Computed values

formula	functional	RA [fΩ m²]
O-doped Ir Σ3(112) grain boundary (interstitial site 1)	r2SCAN (our DFT code, on a learned potential's structure)	0.6518
Σ = 9 (221) grain boundary in Ir with solute P in interstitial void 1	LDA (SIESTA, on a learned potential's structure, single-ζ)	0.6726
S-doped Cu Σ3(111) grain boundary (interstitial site 1)	LDA (SIESTA, on a learned potential's structure, single-ζ)	1.346
Cu Σ5(210) GB with a vacancy at its small-volume site	LDA (CP2K, on a learned potential's structure, transmission mesh ang: 180)	0.1373
(110) twist grain boundary (Σ = 3) of Mo with a solute S atom in place of the tight-site Mo atom	LDA (CP2K, on a learned potential's structure, mesh ang: 38, transmission mesh ang: 200)	1.000
a Σ3(111) grain boundary in Ir with Si for its roomy atom, in a 2-fold cell	r2SCAN (our DFT code, on a learned potential's structure)	0.8118
Ir Σ19(331) GB with S_i at site 1	LDA (SIESTA, on a learned potential's structure, single-ζ)	0.8667
Σ5 (210) coincidence site lattice (CSL) boundary in Co	LDA (SIESTA, unrelaxed, basis: double-ζ polarised)	0.5254